formula; symmetry; system; functional; remark; result
cubic scandium sesquioxide; Ia-3, No. 206; F_i; HSE06; "a lower state may be missing; this method missed its lab check"; minimum stable charge state -1 e
pristine Ru(0001); -; "surface Ru atom (bonded to 9 Ru, and to Ru of the adsorbate; level with the adsorbate-free surface's top heavy atom; one of 2 alike) beside reacted (benzene)(1,3-cyclohexadiene)ruthenium (split into C12H13Ru (on Ru) and H (on Ru)), areal coverage of 0.99 per square nanometer"; r2SCAN on r2SCAN+rVV10 geometries; other products may be lower; "ground-state Bader charge of Ru 0.02 e; final-state partial charge on Ru from Bader analysis, including the charge of the core hole -0.26 e"
free pair of neutral yttrium and iridium atoms; -; lowest electronic state found, unrestricted calculation; scalar-relativistic MP2; unlike r2SCAN's; twice the total spin projection (2S_z) at 0.35 Å 0.00
stepped 4H-SiC(000-1) surface with bilayer steps, H-terminated except at the reaction site; -; "reaction SiHCl3(g) → SiHCl2* + Cl* (dissociative adsorption; SiHCl2 goes to the C atom and Cl to the Si atom) at an atom of a step's edge and a top atom bonded to it (bare Si and bare C), slab model with a 2.62 nm² lateral cell"; rev-vdW-DF2//r2SCAN+rVV10; not checked against measurements; "binding energy before reaction (negative if bound) -0.45 eV; reaction energy ΔE, separated reactants → product -3.21 eV"
[Ru(SO4)(OH)(H2O)4] (solvent: water); -; "octahedral, doublet, ligand bound by 1 sulfuryl O; ligand, in any protonation state: sulfate"; ωB97M-V/SMD//B3LYP-D4 with 12 explicit outer waters; -; net intrinsic atomic orbital charge of the outer-sphere water molecules 0.20 e
methylated a-SiO2 slab modeling SiOCH, bearing 2.8 Si-CH3 groups and 1.4 OH groups per nm²; -; iodoethane adsorbed, 1.45 nm² of surface per supercell; transition-state theory on optB88-vdW//r2SCAN+rVV10; "not checked against measurements; one patch of a glass that a learned potential made; the slab may have a lower form"; "molecular desorption activation energy from the local Arrhenius slope at 250 °C 0.61 eV; log10 of the rate constant for non-dissociative desorption in s⁻¹ at 150 °C 9.2; log10 of the rate constant for non-dissociative desorption in s⁻¹ at 250 °C 10.6; log10 of the rate constant for non-dissociative desorption in s⁻¹ at 350 °C 11.5; log10 of the rate constant for non-dissociative desorption in s⁻¹ at 450 °C 12.2"
SiH3N(CH3)2 adsorbed on the Si-terminated Mo5Si3(110) surface; -; -; detailed balance with unit sticking on RPBE//rev-vdW-DF2; "the same calculation in rev-vdW-DF2 missed its lab check on binding energies; some starts fell apart, so it may be short-lived"; "log10 of the desorption rate constant in s⁻¹ at 200 °C 12.2; log10 of the desorption rate constant in s⁻¹ at 300 °C 13.1; log10 of the desorption rate constant in s⁻¹ at 400 °C 13.6"
cyclo[CH(SiCl)CHCHCHCH]* → Cp(ads) + SiCl* on the Si-terminated (111) surface of CoSi2; -; -; r2SCAN+rVV10//rev-vdW-DF2; not checked against measurements; reaction energy E_rxn, non-interacting separate adsorbates -0.32 eV
Si–O bond cleavage in the silicon oxynitride cluster model Si(NH2)3-OSiH3 by HF2⁻ in aqueous solution; -; 3 extra explicit H2O, [etchant] = 1 M, associative pathway; ωB97M-V/C-PCM//B3LYP-D4; "this method missed its lab check; probably overstates the barrier, as another protonated group would leave first"; "overall free-energy barrier ΔG‡ (25 °C, largest climb from the reactants or any earlier minimum) 75.7 kJ mol⁻¹; log10 of the Eyring rate constant per bond (s⁻¹) at 25 °C and 1 M etchant -0.5"
decomposition of surface-bound CH3NHCH to surface-bound CH3NHC and hydrogen adatom on Ir(111); -; -; RPBE//rev-vdW-DF2; not checked against measurements; reaction energy E_rxn, non-interacting separate adsorbates -0.39 eV
first transition state in the wet etching of SiGe by F⁻(aq), modeled as Si-Ge bond breaking in the SiH2(GeH3)-GeH3 cluster; -; "3 further explicit waters, etchant at 1 mol/L, associative path; at this point: Si-F forms"; ωB97M-V/SMD//B3LYP-D4; -; "Si(central)–Ge(leaving) Wiberg index 0.87; q_IAO(central Si) 0.48 e; partial charge on the leaving germanium from intrinsic atomic orbital analysis 0.09 e; forming-bond Si–F Wiberg index 0.18"
the aqueous cleavage of the Si-Si bond of SiH2(OH)-Si(SiH3)2GeH3 (a cluster model of SiGe) by HF; -; 3 further explicit waters, etchant at 1 mol/L, associative path; ωB97M-V/C-PCM//B3LYP-D4; "this method missed its lab check; in ωB97M-V/SMD it lies below a neighboring minimum, so is no barrier from that side"; Gibbs energy ΔG of transition state 3 (hydrogen transfer step) with respect to infinitely separated reactants at 25 °C 49.1 kJ mol⁻¹
ZrO2:(Ba,W) in the polar Pca2₁ phase, on 6.25% and 6.25% of cation sites respectively; -; zero stress, single Zr28Ba2W2O64 SQS, single domain, axis 1 ∥ long axis, axis 3 ∥ P (fluorite reference); HSE06; "not checked against measurements; the polar phase is strongly distorted"; "piezoelectric tensor element e31 -4.60 C/m²; piezoelectric tensor element e32 -1.77 C/m²; piezoelectric tensor element e15 -0.48 C/m²; piezoelectric tensor element e24 1.33 C/m²"
Cu_n cluster (n = 6) on Si0.5Ge0.5(100)-(2×1) precovered with one H per dimerized surface atom; -; lowest-energy structure found, unreacted with the surface; HSE06+D3(BJ)//r2SCAN+rVV10; "the same calculation in r2SCAN+rVV10 missed its lab check; an atom lies within the surface; includes the cost of raising sunken adatoms to the surface; a larger cell may hold a lower, longer shape; rests on an intact structure that is metastable against reacting with the surface"; energy per atom to break the cluster up completely into isolated adatoms on the surface 0.73 eV
free pair of neutral titanium and tungsten atoms; -; lowest electronic state found, unrestricted calculation; scalar-relativistic CCSD(T); "less sure, as one determinant describes the pair poorly; unlike r2SCAN's"; "twice the total spin projection (2S_z) at 1.8 Å 2; twice the total spin projection (2S_z) at 2 Å 0.00"
β-Si3N4(0001) with 6.0 F and 6.0 NH per nm², after replacing 4.0 N per nm² by 3 F each; -; 1.50 nm² cell; r2SCAN+rVV10; "a rebuilt layer, which a real surface needn't reach; from a provisional projection"; "initial mean ICOHP of the Si–N back bonds that survive modification, for surface Si that ends up lifted and bonded to 1 added F -8.20 eV; mean ICOHP per surviving Si–N back bond on the modified surface (lifted surface Si bonded to 1 of the added F atoms) -8.51 eV"
gaseous SrCl2; -; name: strontium dichloride; binary-encounter-Bethe (BEB) theory on Hartree-Fock orbitals with an ωB97M-V threshold; not checked against measurements; "total ionization cross section at an incident electron energy of 12 eV 0.855 Å²; total ionization cross section at an incident electron energy of 15 eV 3.14 Å²; total ionization cross section at an incident electron energy of 20 eV 6.07 Å²; total ionization cross section at an incident electron energy of 30 eV 9.17 Å²; total ionization cross section at an incident electron energy of 50 eV 11.1 Å²; total ionization cross section at an incident electron energy of 70 eV 11.0 Å²"
amorphous oxide with a metal composition of In:Ga:Zn = 1:4:1; -; "O atom (neighbours Ga at 1.93 Å (which has 5 O), Ga at 1.96 Å (3 O), In at 2.19 Å (5 O); 2.74 Å from the defect) at an O vacancy holding two H (charge +1; as H2; the missing O was bonded to 3 Ga; nearest metals Ga at 1.9 Å, Ga at 2.4 Å, Ga at 2.8 Å, Ga at 3.0 Å and Ga at 3.2 Å)"; LAK on r2SCAN geometries; "not checked against measurements; a learned potential made the glass; this form is never the stable one in HSE06"; "¹⁷O isotropic hfcc -68.9 MHz; smallest-magnitude ¹⁷O A-tensor principal component -58.9 MHz; oxygen-17 principal hyperfine parameter A of intermediate magnitude -59.3 MHz; largest-magnitude ¹⁷O A-tensor principal component -88.5 MHz"
reactant complex (RC) for the ligand-exchange reaction Zn(C2H5)2 + AlI3 → Zn(C2H5)I + Al(C2H5)I2 in the gas phase; -; singlet state; ωB97X-D3(BJ); -; "separation of the aluminum and carbon atoms between which the reaction forms a bond 3.07 Å; MBO(Al–C) for the bond formed during the reaction 0.03"
reaction AlF* → Al* + F* on Al-terminated γ-TiAl(110); -; -; rev-vdW-DF2; the saddle has no imaginary mode on a rigid slab; "stretched Al-F bond length in the TS geometry (bond breaking) 2.91 Å; net Bader charge on the adsorbate in the activated complex -1.09 e; ZPE correction to Ea,fwd -0.02 eV"
low-density amorphous InGaZnO4 (5.24 g/cm³); -; "O atom (bonded to 2 In and 1 Ga; 2.79 Å from the defect) at an O vacancy (charge 0; the missing O was bonded to 2 Ga and 1 Zn; nearest metals Ga at 1.4 Å, Ga at 1.6 Å, Zn at 2.2 Å, Ga at 3.3 Å and In at 3.3 Å)"; HSE06 on r2SCAN geometries; "such values missed their lab check; a learned potential made the glass"; ¹⁷O QCC (C_Q) 5.71 MHz
gaseous WBr3; -; -; PBE0-D3(BJ); -; "d(W-Br), centre to ligand 2.380 Å; partial charge on the central W from IAO population analysis 0.83 e; net Bader charge on the W center 1.43 e"
platinum bismuth iodide (Pt5Bi8I3); C2/m, No. 12; r2SCAN-optimized geometry with lattice parameters b < c < a; LAK + Boltzmann transport with a constant mean free path; "the same calculation in r2SCAN missed its lab check; without dispersion, so weakly bound layers or chains may lie too far apart; so anisotropic that a polycrystal's value can lie far from the mean"; "apparent charge-carrier density from the modulus of the mean Hall constant at 295 K 0.269 ×10²² cm⁻³; Hall mobility per nm of mean free path at 295 K 4.44 cm²/(V s)"
the aqueous cleavage of the Si-O bond of Si(OH)2-O in the ring Si(OH)2O(Si(OH)2O) (a cluster model of strained SiO2) by acid hydrolysis with H3O⁺; -; 3 further explicit waters, etchant at 1 mol/L, associative path; PBE0-D3(BJ)/SMD//B3LYP-D4; "this method missed its lab check; probably too high, as the hydronium must stay beside the bond"; "free energy of the pre-reaction complex with respect to the isolated reactants at 25 °C 25.9 kJ mol⁻¹; ΔG of TS1 for Si-O bond formation at 25 °C with respect to the separate reactants 36.8 kJ mol⁻¹; Gibbs energy of the addition intermediate at 25 °C measured from the isolated reactants 35.8 kJ mol⁻¹; Gibbs free energy of the product complex relative to the separated reactants at 25 °C -56.9 kJ mol⁻¹"
gaseous PS⁻; -; triplet, anion of: phosphorus monosulfide; B2GP-PLYP-D3(BJ)//ωB97X-D3(BJ); the singlet is spin-contaminated, so the true gap is probably about twice this; S–T gap E_singlet − E_triplet (without ZPVE) 0.24 eV
interstitial H near the interface of pseudomorphic Al0.25Ga0.75As on GaAs(001); -; 5.6 Å into the Al0.25Ga0.75As from interface 1, bonded to 1 As + 1 Ga at charge +1, bonded to 1 Al at charge -1; r²SCAN; "one site in one model; the same calculation in HSE06 missed its lab check"; ε(+1/-1) − E_VBM, GaAs 0.47 eV
gaseous GeMe2I; -; name: iododimethylgermanium; ωB97M-V without VV10//ωB97X-D3(BJ); not checked against measurements; isotropic static electronic polarizability 14.6 Å^3
hydrogen-occupied oxygen vacancy (one H) in a-In-Ga-Zn-O, metal atomic ratio In:Ga:Zn = 2:1:3; -; -; HISS; "a learned potential made the glass; not checked against measurements"; "site-to-site standard deviation of the H incorporation energy into the vacancy from H2 gas, per H, q = 0 (empty) and q = +1 (filled), EF at the CBM 0.47 eV; site-to-site standard deviation of the H incorporation energy into the vacancy from H2 gas, per H, q = +2 (empty) and q = +1 (filled), EF at the CBM 0.49 eV"
c-elemental silicon; -; Al_Si, at the chemical-potential limit giving the lowest formation energy, Δμ(Al) = 0 eV, Δμ(Si) = 0 eV (elemental references); r2SCAN with HSE06 band edges; not checked against measurements; "charge-state 0 formation energy (EF at the VB maximum) 1.29 eV; charge-state -1 formation energy (EF at the VB maximum) 1.43 eV; formation energy with the Fermi level at midgap 0.86 eV"
the reaction Co(CH3N(CH2)CH2CH2N(CH3)CH3)Cl2* → CoCl2* + CH3N(CH2)CH2CH2N(CH3)CH3* on Co/Si-terminated CoSi(100); -; -; optB88-vdW//rev-vdW-DF2; "the same calculation in rev-vdW-DF2 missed its lab check; no saddle, as the path falls straight to the products; the top lies below the separated reactants or products"; E_max(proposed path) − E(adsorbed reactant) -0.01 eV
amorphous oxide of In and Zn in the atomic ratio 1:3; -; "Zn atom (bonded to 4 O; 3.57 Å from the defect) at an O vacancy (charge +2; the missing O was bonded to 4 Zn; nearest metals Zn at 2.4 Å, Zn at 2.5 Å, Zn at 2.6 Å, Zn at 2.6 Å and Zn at 3.3 Å)"; r²SCAN; "not checked against measurements; a learned potential made the glass; includes a lasting rearrangement of the glass; without the cell's charged background, about 0.2 eV higher per unit of positive charge; with the core hole its sign may differ"; "Zn 1s binding energy shift without final-state effects, relative to the Zn average in the defect-free film -0.46 eV; initial-state Zn 1s core-level binding energy shift relative to the same atom in the defect-free structure -0.43 eV"
the gas-phase reaction InCl2(OH) → InCl2 + OH; -; -; PBE0-D3(BJ); not checked against measurements; "bond dissociation enthalpy at 298 K 326.4 kJ mol⁻¹; entropy of reaction, ΔS_rxn (T = 298 K, P = 1 bar) 146 J/(mol K)"